DFT results

CsCNS, thin (100)-oriented layer, roughly 8 angstroms thick / SCAN / calculated minimum direct band gap 4.697 eV
ferroelectric lithium metatantalate, (11-20) slab, film 7.7 angstroms in thickness / DFT-PBE / calculated minimum direct band gap 3.139 eV [experiment: bulk LiTaO3 (R3c): smallest direct gap = 4.9 eV (298 K)]